Calculated properties

formula  system  functional  remark  result
GaEt3 adsorbed on a free monolayer of WSe2  coverage 0.66 per nm², intact  HSE06-D3//r2SCAN+rVV10  not checked against measurements  adsorption energy E_ads (negative = exothermic) -1.10 eV
gaseous SiMe2(nBu)  name: butyldimethylsilicon  ωB97M-V//ωB97X-D3(BJ)  -  Si(3p) character of the hole left by vertical ionisation 64 %; H(1s) character of the hole left by vertical ionisation 11 %; Si(3s) character of the hole left by vertical ionisation 11 %; C(2p) character of the hole left by vertical ionisation 9 %; root-mean-square radius of the orbital emptied on vertical ionisation 1.8 Å
the gas-phase dissociation AlHMeCl⁻ → AlMeCl⁻ + H  -  ωB97M-V//ωB97X-D3(BJ)  not checked against measurements  reaction energy for dissociation at 0 K 2.36 eV
amorphous InGaZnO4 quenched at 270 K/ps  O atom (bonded to 2 Ga and 1 Zn; 3.69 Å from the defect) at interstitial H (charge -1; as a hydroxyl; nearest metals Ga at 2.5 Å, In at 2.7 Å, Zn at 3.0 Å, In at 3.4 Å and In at 3.5 Å)  HSE06 on r2SCAN geometries  such values missed their lab check; a learned potential made the glass; it may ionize in a larger cell; metals trap two of the electrons, and in HSE06 such forms are almost never as stable as charge +1  ¹⁷O C_Q 4.72 MHz
Si at the coincidence interface of Ru(0001) with N-terminated wurtzite AlN(000-1)  one solute atom per 0.76 nm², matched at 4:3 surface cells, rotated by 30°, AlN strained by 0.5% and 0.5%  r2SCAN  not checked against measurements; an idealized interface, with no sites tried inside the AlN  ΔE_seg (free surface) for a solute moving from a bulk Ru substitutional site onto the Ru fracture surface, negative if bound -1.17 eV
dried a-SiO2 with strained, exposed Si atoms and 1.4 free OH groups per nm²  Zr atom (in C9H24N3Zr; bonded to 3 N, and to 3 O of the surface) of reacted Zr(NEtMe)4 (split into C9H24N3Zr (on O and Si) and C3H8N (on Si)), coverage 0.69 per nm²  HSE06 ΔSCF on r2SCAN+rVV10 geometries  its lab check passed, but had no case like this; one small patch, and a learned potential made the glass; the surface is metastable, as it has a lower form; its calibration, in a metal, may not carry over; other products may be lower; less sure for a transition metal in a compound  EB(Zr 3d5/2) (adsorbate-free surface E_vac = 0, calibrated to one experimental line) 186.20 eV
Al-terminated γ-TiAl(110) surface with adsorbed Al(N(CH3)2)(CH3)2  -  r2SCAN+rVV10//rev-vdW-DF2  the same calculation in rev-vdW-DF2 missed its lab check; some starts fell apart, so it may be short-lived; the slab's lower magnetic state isn't used  E_ads (negative if bound) -1.99 eV; formation energy referenced to solid Al and gas-phase CH4, NH3 and H2 1.23 eV
the reaction CO2* → CO* + O* on Al-terminated Al3Ti(110)  -  optB88-vdW//rev-vdW-DF2  not checked against measurements  reaction energy for separately adsorbed reactants and products -1.61 eV
Si0.5Ge0.5(100)-(2×1):F (one F per dimer atom)  etch step (*Ge)(*Si)SiF2 + HF(g) → (*Ge)SiF3 + *SiH (HF breaking the Si-Si back bond; once the site has reacted with 1 F2), at the Si that starts bonded to F at 1.59, F at 1.59, Si at 2.34 and Ge at 2.38 Å, whose 2.34 Å bond breaks, 1.22 nm² cell  rev-vdW-DF2//r2SCAN+rVV10  not checked against measurements; one random arrangement of the alloy  adsorption energy of the pre-reaction complex (negative if exothermic) -0.43 eV; relative energy of the product (separated reactants = 0) -1.10 eV
bare (0001) surface of α-Al2O3  ligand transfer O* + COCl2 → O-COCl* + Cl*, which hands Cl to a top Al atom (originally bonded to 3 O), 1.37 nm² cell  r2SCAN+rVV10  -  bond distance of the new Cl–Al bond in the final state 2.12 Å; bond distance of the new C–O bond in the final state 1.27 Å
amorphous Si3N4 with 4.3 NH2 and 4.3 NH per nm²  reaction C7H5O2* + H* → C6H6 + CO2* at a full inhibitor layer of benzoic acid (bound by PhCOOH + NH2* → C7H5O2* + NH3; 4.3 per nm²), 1.16 nm² cell  transition-state theory on optB88-vdW//r2SCAN+rVV10  r2SCAN+rVV10 missed its lab check on layers' densities and losses; its edge-sharing tetrahedra may be unusually reactive; one patch of a glass that a learned potential made; the slab has a lower form; with estimated vibrations  lg(k_forward/s⁻¹) at 250 °C -21.5
the gas-phase dissociative electron attachment e⁻ + SiOF → SiO⁻ + F  -  r2SCAN-D4//ωB97X-D3(BJ)  not checked against measurements  Eth (thermochemical, 0 K) 3.60 eV